Simulation summary

r2SCAN+rVV10 run on amorphous Si₃N₄ with surface densities of 4.3 NH₂ and 4.3 NH per nm², reaction [C2H3O2]* + HfCp2Me2 → Me* + [C2H3O2]Hf(C5H5)2Me (HfCp2Me2 = bis(cyclopentadienyl)dimethylhafnium) at a full inhibitor layer of acetic acid (bound by AcOH + NH2* → C2H3O2* + NH3; 4.3 per nm²), less one molecule per cell,, 1.16 nm² periodic slab model (remark: one patch of a glass that a learned potential made; the slab has a lower form) finished: reacting Hf-O distance at the transition state = 3.98 Å, reacting C-Si distance at the transition state = 2.27 Å, reacting Hf-C distance at the transition state = 2.42 Å, reacting O-Si distance at the transition state = 1.79 Å